pristine Ir(111) slab, band of the symmetric N-C stretch of CH3 bonded to N (one mode per cell) at the reacting site before the step SiMe3* → SiMe2* + Me* (earlier: SiMe3(NMe2) dissociates at its bond to NMe2), 1.0 nm² cell / rev-vdW-DF2 (remark: not checked against measurements) / infrared intensity (per cell, field normal to the surface) 3.4 km/mol
a single Ni adatom on Pt(111) under 1.5% of biaxial compression / r2SCAN+rVV10 (remark: not checked against measurements) / hopping diffusion barrier in the easiest direction 0.244 eV
4H-carborundum (space group #186), interstitial Ag atom (Ag_i), 4H polytype, charge 0, spin 1/2, about Cs symmetry, nucleus: C with 4 Si at 1.79 to 1.91 Å, 1.79 Å from the atom with the most spin / DFT-HSE06 (remark: this charge is never the stable one) / principal ¹³C hyperfine value (smallest in size) 29.8 MHz / principal ¹³C hyperfine value (middle in size) 30.0 MHz / principal ¹³C hyperfine value (largest in size) 40.8 MHz / core-polarization part of the isotropic ¹³C hyperfine coupling -2.42 MHz
SiO2(101) (α-cristobalite, 4.9 Cl/nm²), etch step (*O)2SiCl2 + HCl(g) + H2O(g) → (*O)SiCl3 + *OH + H2O(g) (HCl breaking the Si-O back bond, with H2O as the proton's relay; once the site has reacted with 1 HCl), 1.63 nm² cell / transition-state theory on HSE06-D3(BJ)//r2SCAN+rVV10 with a CCSD(T) cluster correction (remark: r2SCAN+rVV10 missed its lab check on barriers) / log10 of the rate constant of crossing the barrier in s⁻¹ (from the adsorbed state, 25 °C) -21.7 / log10 of the rate constant of crossing the barrier in s⁻¹ (from the adsorbed state, 250 °C) -8.3 / log10 of the rate constant of crossing the barrier in s⁻¹ (from the adsorbed state, 600 °C) -1.3
iridium(IV) oxide (space group #136), rutile-type structure, in shear on (110) along [001], other stresses relaxed / DFT-r2SCAN (remark: past the first instability in r2SCAN) / shortest Ir-O distance (among the unstrained crystal's neighbours, at the highest stress) 1.89 Å / longest Ir-O distance (among the unstrained crystal's neighbours, at the highest stress) 2.19 Å
a-InGaO (In:Ga = 1:5), O atom (neighbours Ga at 1.81 Å (which has 4 O), Ga at 2.01 Å (6 O), In at 2.22 Å (3 O); 3.68 Å from the defect) at an O vacancy holding one H (charge -1; as H on metal; the missing O was bonded to 1 In and 2 Ga; nearest metals Ga at 1.6 Å, Ga at 2.0 Å, In at 2.2 Å, Ga at 3.3 Å and Ga at 3.3 Å) / LAK ΔSCF on r2SCAN geometries (remark: not checked against measurements; a learned potential made the glass; metals trap two of the electrons, and in HSE06 such forms are almost never as stable as charge +1; without the cell's charged background, about 0.2 eV higher per unit of positive charge) / core-level O 1s binding-energy shift (relative to its element's mean in the defect-free film) -0.75 eV
hafnium zirconate (space group #7), Al incorporated on the Hf sublattice complexed with Ti incorporated on the Hf sublattice (AlHf–TiHf), polar orthorhombic phase, Hf and Zr in alternate (001) planes, charge 0, spin 1/2, about C1 symmetry, nucleus: Ti with 7 O at 1.84 to 2.71 Å, part of the defect, 2.71 Å from the atom with the most spin / r2SCAN on HSE06 geometries (remark: not checked against measurements; a lower, rearranged state exists) / quadrupole coupling eQVzz/h of ⁴⁷Ti 46.7 MHz
pristine molybdenum (110) substrate, C atom (in C8H21N2Si; bonded to 3 H and C; one of 6 alike) of reacted SiH2(NHtBu)2 (split into C8H21N2Si (on Mo) and H (on Mo)), coverage 0.65 per nm² / PBEsol ΔSCF on r2SCAN+rVV10 geometries (remark: not checked against measurements; other products may be lower) / core-level C 1s binding-energy shift (relative to C bonded to 3 H and C in gaseous SiH2(NHtBu)2, after adding the adsorbate-free surface's work function) -0.85 eV
HfO2(-111) (monoclinic, fluorinated, F coverage 18.3 nm⁻²), Si atom (bonded to 3 H and N) of intact adsorbed SiH3(NiPr2), coverage 0.76 per nm² / PBEsol ΔSCF on r2SCAN+rVV10 geometries (remark: not checked against measurements; the surface is metastable, as it has a lower form; a bond of the surface opens) / core-level Si 2p3/2 binding-energy shift (relative to Si bonded to 3 H and N in gaseous SiH3(NiPr2)) 0.36 eV
a-GaZnO (Ga:Zn = 1:1), O atom (neighbours Ga at 1.84 Å (which has 4 O), Zn at 1.98 Å (4 O), Zn at 2.01 Å (3 O); 2.67 Å from the defect) at an O vacancy holding two H (charge 0; as two H on metals; the missing O was bonded to 1 Ga and 2 Zn; nearest metals Ga at 1.8 Å, Zn at 2.0 Å, Zn at 2.1 Å, Zn at 2.8 Å and Zn at 3.7 Å) / DFT-r2SCAN (remark: such values missed their lab check; a learned potential made the glass) / quadrupole coupling C_Q of ¹⁷O 5.42 MHz / field-gradient asymmetry η 0.45
Rh(MeCp)(chd) adsorbed on Rh(211) precovered with 7.9 O per nm², 1.78 nm² cell, chd: 1,3-cyclohexadiene / r2SCAN+rVV10//rev-vdW-DF2 (remark: the same calculation in rev-vdW-DF2 missed its lab check on clean surfaces; the layer rearranges into a higher form than its reference, and a lower one may exist; an adsorbate's ring lies on the surface, and has nearly left its metal; the slab's lower magnetic state isn't used; it binds differently on the clean surface) / change in adsorption energy from the clean surface (positive if weaker) 2.03 eV
non-crystalline InGaZnO4, Zn atom (bonded to 4 O; to 5 O without the defect; 3.74 Å from the defect) at an O vacancy with one H 4.2 Å away (charge -1; as H on metal; the missing O was bonded to 2 In, 1 Ga and 1 Zn; the metals nearest to the vacant site are In at 1.6 Å, In at 2.0 Å, Zn at 2.2 Å, Ga at 3.3 Å and Ga at 3.4 Å) / DFT-r2SCAN (remark: such values missed their lab check; a learned potential made the glass; metals trap two of the electrons, and in HSE06 such forms are almost never as stable as charge +1; the sign means little, as η is near 1) / quadrupole coupling C_Q of ⁶⁷Zn 18.0 MHz / field-gradient asymmetry η 0.96
a-InGaO (In:Ga = 3:1), O atom (of a hydroxyl; neighbours In at 2.25 Å (which has 5 O), In at 2.28 Å (6 O), In at 2.36 Å (7 O); H at 1.013 Å; 1.01 Å from the defect) at interstitial H (charge -1; as a hydroxyl; nearest metals In at 2.5 Å, In at 2.5 Å, In at 2.6 Å, In at 2.8 Å and In at 3.2 Å) / HSE06 ΔSCF on r2SCAN geometries (remark: a learned potential made the glass; metals trap two of the electrons, and in HSE06 such forms are almost never as stable as charge +1; includes a lasting rearrangement of the glass; without the cell's charged background, about 0.2 eV higher per unit of positive charge) / core-level O 1s binding-energy shift (relative to its element's mean in the defect-free film) 0.49 eV
dissociation of adsorbed CH3CH2I into CH3CHI* and H* on Ru(0001) bearing 1.3 hexafluoroacetylacetonate per nm², 1.59 nm² cell, hfac: hexafluoroacetylacetonate / r2SCAN+rVV10//rev-vdW-DF2 (remark: the same calculation in rev-vdW-DF2 missed its lab check on clean surfaces' barriers; any barrier to entering the layer is left out; only an estimate, as no saddle converged; further bonds break past the saddle) / energy of the transition state relative to the gas-phase reactant -1.28 eV
a-InGaO (In:Ga = 1:1), Ga atom (bonded to 5 O at 1.86 to 2.05 Å), defect-free, quenched sample 5 / HSE06 on r2SCAN geometries (remark: such values missed their lab check; a learned potential made the glass) / quadrupole coupling C_Q of ⁷¹Ga -14.8 MHz
an O vacancy near the interface of amorphous HfO2 on amorphous SiO2 (model 2), 1.2 Å into the amorphous SiO2 from interface 1, total charge 0, reaction: Si-Si + H2 → Si-H + H-Si / DFT-r2SCAN (remark: one path at one site in one model; an end point may not be fully relaxed; may include a change elsewhere in the stack; the products have a lower arrangement; only H's modes are counted; not checked against measurements) / zero-point correction to the forward barrier (with hydrogen) 0.083 eV / zero-point correction to the forward barrier (with deuterium) 0.059 eV / zero-point correction to the reverse barrier (with hydrogen) -0.101 eV / zero-point correction to the reverse barrier (with deuterium) -0.071 eV / zero-point correction to the reaction energy (with hydrogen) 0.184 eV / zero-point correction to the reaction energy (with deuterium) 0.130 eV
a-GaZnO (Ga:Zn = 1:5), O atom (bonded to 4 Zn; 2.89 Å from the defect) at interstitial H (charge -1; as H on metal; nearest metals Zn at 1.6 Å, Ga at 2.6 Å, Zn at 2.7 Å, Zn at 3.0 Å and Ga at 3.0 Å) / HSE06 on r2SCAN geometries (remark: such values missed their lab check; a learned potential made the glass; usually not the lowest form at this charge; includes a lasting rearrangement of the glass) / quadrupole coupling C_Q of ¹⁷O -1.65 MHz
α-Al2O3 (space group R-3c), La on Al's site next to interstitial Cu, charge 0, spin 1/2, about C1 symmetry, nucleus: Al with 5 O at 1.81 to 1.99 Å and 1 Cu at 2.17 Å, 2.17 Å from the atom with the most spin / DD-PBE0 on HSE06 geometries (remark: this charge is never the stable one) / quadrupole coupling eQVzz/h of ²⁷Al -12.5 MHz / net spin on the atom (in its Voronoi cell) 0.206 electrons
wurtzite AlN (space group P63mc), B on Al's site next to a vacancy of N, charge +2, Cs symmetry, local vibrational mode: the 2nd highest of 2 / HSE06 at r2SCAN's lattice / harmonic wavenumber 980 cm-1
extra Ta atom in organosilicate glass (SiCOH) with CH2 as a quarter of its bridges, charge +1, mean over cells / r2SCAN+rVV10 on r2SCAN geometries (remark: not checked against measurements; the glass is a bond-switching model; charge or spin leaves the guest in some cells; an electronic state is unsure; a saddle is unconfirmed; a lower path may be missing) / barrier to migrate 10 Å from its lowest site 4.93 eV
Si(110)/SiO2/HfO2 stack, O atom (bonded to 4 Hf at 2.11 to 2.66 Å; 2.2 Å from the defect's centre; 1.7 Å into the amorphous HfO2 from the SiO2/HfO2 interface nearest the channel's upper face) at an O vacancy (charge +2; 3.5 Å into the amorphous HfO2 from the SiO2/HfO2 interface nearest the channel's upper face) in a stack / r2SCAN ΔSCF on HSE06 geometries (remark: atoms' shifts narrowly missed their lab check; one small model of the interface; includes a wider rearrangement of the stack; atoms move off their sites; the defect has rebonded away from its first site; a final state kept from drawing electrons into an empty level; includes this model's interface dipole) / core-level O 1s binding-energy shift (relative to the mean line inside the amorphous SiO2 on the channel's upper face without the defect) -0.90 eV
aqueous [Fe(C2H3O2)2(H2O)4], octahedral, quintet, ligand bound by 2 carboxyl O; ligand, in any protonation state: acetate / ωB97M-V/SMD//B3LYP-D4 with no outer waters / lowest Wiberg bond order from Fe to the ligand's carboxyl O 0.20 / highest Wiberg bond order from Fe to the ligand's carboxyl O 0.22 / lowest Wiberg bond order from Fe to water 0.13 / highest Wiberg bond order from Fe to water 0.15
β-Si3N4(0001) surface with 6.0 F and 6.0 NH per nm², Ta atom (bonded to 5 Cl, and to F of the surface) of intact adsorbed TaCl5, coverage 0.67 per nm² / r2SCAN+rVV10 / shortest bond length Ta-Cl 2.24 Å / longest bond length Ta-Cl 2.34 Å / bond length Ta-F (to the surface) 2.39 Å / height above the adsorbate-free surface's top heavy atom 2.4 Å
dimolybdenum nitride (space group #141), freestanding 0.85 nm thick membrane with (100) surface orientation, made, 4 atomic layers, 300 K, current along [010] / PBEsol + non-self-consistent spin-orbit coupling on rescaled r2SCAN geometries (remark: not checked against measurements) / ballistic conductance per width 5.95 G₀/nm / ballistic conductance per cross-sectional area 0.546 ×10¹⁵ S/m² / ratio to the bulk's ballistic conductance per area 0.580 / ratio to the bulk's conductivity (at the same constant relaxation time) 0.529